According to binary-encounter-Bethe (BEB) theory on G0W0 levels//ωB97X-D3(BJ), gaseous NbBr2 (name: niobium dibromide) (remark: not checked against measurements) has an electron-impact TICS at 10 eV of 0.350 Å², an electron-impact TICS at 12 eV of 1.33 Å², an electron-impact TICS at 15 eV of 4.08 Å², an electron-impact TICS at 20 eV of 7.70 Å², an electron-impact TICS at 30 eV of 11.7 Å² and an electron-impact TICS at 50 eV of 14.1 Å².

At the binary-encounter-Bethe (BEB) theory on G0W0 levels//ωB97X-D3(BJ) level, gaseous InO(OH) (name: hydroxooxoindium) (remark: not checked against measurements) shows an electron-impact TICS at 10 eV of 0.0626 Å², an electron-impact TICS at 12 eV of 0.510 Å², an electron-impact TICS at 15 eV of 1.47 Å², an electron-impact TICS at 20 eV of 3.02 Å², an electron-impact TICS at 30 eV of 5.19 Å² and an electron-impact TICS at 50 eV of 7.47 Å².

According to binary-encounter-Bethe (BEB) theory on Hartree-Fock orbitals with an ωB97M-V threshold, gaseous RhI2 (name: rhodium diiodide) (remark: not checked against measurements; a ground state's spin is unsure) has an electron-impact TICS at 10 eV of 0.103 Å².

At the binary-encounter-Bethe (BEB) theory on G0W0 levels//ωB97X-D3(BJ) level, gaseous ScCl2(NHMe) (name: dichloro(methylamido)scandium) (remark: not checked against measurements) shows an electron-impact TICS at 10 eV of 0.0332 Å², an electron-impact TICS at 12 eV of 0.435 Å², an electron-impact TICS at 15 eV of 2.72 Å², an electron-impact TICS at 20 eV of 6.59 Å², an electron-impact TICS at 30 eV of 11.6 Å² and an electron-impact TICS at 50 eV of 15.5 Å².

At the binary-encounter-Bethe (BEB) theory on G0W0 levels//ωB97X-D3(BJ) level, gaseous InI (name: indium monoiodide) (remark: not checked against measurements) shows an electron-impact TICS at 10 eV of 0.608 Å², an electron-impact TICS at 12 eV of 2.09 Å², an electron-impact TICS at 15 eV of 4.18 Å², an electron-impact TICS at 20 eV of 6.61 Å², an electron-impact TICS at 30 eV of 9.23 Å² and an electron-impact TICS at 50 eV of 10.7 Å².

At the binary-encounter-Bethe (BEB) theory on Hartree-Fock orbitals with an ωB97M-V threshold level, gaseous VO(OEt)3 (name: triethoxooxovanadium) (remark: not checked against measurements) shows an electron-impact TICS at 10 eV of 0.0152 Å², an electron-impact TICS at 12 eV of 0.207 Å², an electron-impact TICS at 15 eV of 1.41 Å², an electron-impact TICS at 20 eV of 5.91 Å², an electron-impact TICS at 30 eV of 13.7 Å² and an electron-impact TICS at 50 eV of 21.0 Å².

According to binary-encounter-Bethe (BEB) theory on G0W0 levels//ωB97X-D3(BJ), gaseous AlHI (name: hydridoiodoaluminium) (remark: not checked against measurements) has an electron-impact TICS at 10 eV of 0.324 Å², an electron-impact TICS at 12 eV of 1.49 Å², an electron-impact TICS at 15 eV of 3.49 Å², an electron-impact TICS at 20 eV of 6.10 Å², an electron-impact TICS at 30 eV of 8.79 Å² and an electron-impact TICS at 50 eV of 9.89 Å².

According to binary-encounter-Bethe (BEB) theory on G0W0 levels//ωB97X-D3(BJ), gaseous GaMe3(NCMe) (name: (acetonitrile)trimethylgallium) (remark: not checked against measurements) has an electron-impact TICS at 10 eV of 0.388 Å², an electron-impact TICS at 12 eV of 1.05 Å², an electron-impact TICS at 15 eV of 3.29 Å², an electron-impact TICS at 20 eV of 7.73 Å², an electron-impact TICS at 30 eV of 14.2 Å² and an electron-impact TICS at 50 eV of 19.3 Å².

At the binary-encounter-Bethe (BEB) theory on G0W0 levels//ωB97X-D3(BJ) level, gaseous RhCl(CO)3 (name: tricarbonylchlororhodium) (remark: not checked against measurements) shows an electron-impact TICS at 10 eV of 0.149 Å², an electron-impact TICS at 12 eV of 1.09 Å², an electron-impact TICS at 15 eV of 3.01 Å², an electron-impact TICS at 20 eV of 6.27 Å², an electron-impact TICS at 30 eV of 11.8 Å² and an electron-impact TICS at 50 eV of 16.7 Å².

At the binary-encounter-Bethe (BEB) theory on G0W0 levels//ωB97X-D3(BJ) level, gaseous Mo(NtBu)Br2 (name: dibromo(tert-butylimido)molybdenum) (remark: not checked against measurements) shows an electron-impact TICS at 10 eV of 0.249 Å², an electron-impact TICS at 12 eV of 1.65 Å², an electron-impact TICS at 15 eV of 5.33 Å², an electron-impact TICS at 20 eV of 11.8 Å², an electron-impact TICS at 30 eV of 20.2 Å² and an electron-impact TICS at 50 eV of 26.4 Å².